First-principles data

With DFT-LDA, we obtain for CaInCrF$_6$ (calcium indium chromium fluoride) in P312, trigonal a hole mass (harmonic mean over directions) of 2.663 m_e and a largest spin moment on one atom of 2.699 μB. Calculations on Pb3S2Br2 in C2/m with r²SCAN yield a hole mass (harmonic mean over directions) of 0.388 m_e. With r²SCAN, we obtain for RbAuS2 in P4/mbm (remark: doubtful) a hole mass (harmonic mean over directions) of 0.999 m_e. With TASK, we obtain for Zn4SSe2Te in Pmm2 a hole mass (harmonic mean over directions) of 0.368 m_e. Calculations on Zn$_2$SeTe in Pmc2$_1$, orthorhombic with GGA-PBEsol yield a hole mass (harmonic mean over directions) of 0.232 m_e, a shear modulus (Hill average) of 25.49 GPa, a Young's modulus (Hill average) of 66.48 GPa, a Poisson's ratio (Hill average) of 0.304 and a longitudinal speed of sound in a polycrystal of 4.024 km/s. Calculations on SrAsH in R3m with r²SCAN yield a hole mass (harmonic mean over directions) of 0.291 m_e. Calculations on Li$_2$Ga$_2$STe$_3$ in C2, monoclinic with r²SCAN yield a hole mass (harmonic mean over directions) of 0.436 m_e. With PBEsol+D3(BJ), we obtain for CaMgBiCl (calcium magnesium bismuth chloride) in R$\bar{3}$m, rhombohedral a hole mass (harmonic mean over directions) of 0.303 m_e, a shear modulus (Hill average) of 22.79 GPa, a Young's modulus (Hill average) of 58.35 GPa, an elastic constant C11 of 70.31 GPa and an elastic constant C12 of 35.05 GPa. Calculations on Hf$_2$TiSnC$_4$ (hafnium titanium tin carbide) in P3m1, trigonal with mTASK yield a hole mass (harmonic mean over directions) of 0.432 m_e. With r²SCAN, we obtain for Pb4Mg2S3Se3 in C2/m (remark: doubtful) a hole mass (harmonic mean over directions) of 0.257 m_e. With r2SCAN+D4, we obtain for B$_2$NP in Pmn2$_1$, orthorhombic a hole mass (harmonic mean over directions) of 0.349 m_e. With r²SCAN, we obtain for Cd$_4$ZnSeTe$_4$ in I$\bar{4}$m2, tetragonal a hole mass (harmonic mean over directions) of 0.221 m_e. With r²SCAN, we obtain for SrPb$_2$SnTe$_4$ (strontium lead tin telluride) in P4/mmm, tetragonal a hole mass (harmonic mean over directions) of 0.172 m_e. Calculations on Sr$_2$Na$_2$AsPO$_8$ in Amm2, orthorhombic with GGA-PBEsol yield a hole mass (harmonic mean over directions) of 3.010 m_e. Calculations on NaLi2LaP2 in P-3m1 with GGA-PBEsol yield a hole mass (harmonic mean over directions) of 0.485 m_e, a shear modulus (Hill average) of 44.89 GPa, a Young's modulus (Hill average) of 105.3 GPa, an elastic constant C11 of 125.0 GPa and an elastic constant C12 of 26.40 GPa. Calculations on TaNbF8 in Cmmm with HSE06+D3(BJ) (remark: doubtful) yield a hole mass (harmonic mean over directions) of 8.271 m_e.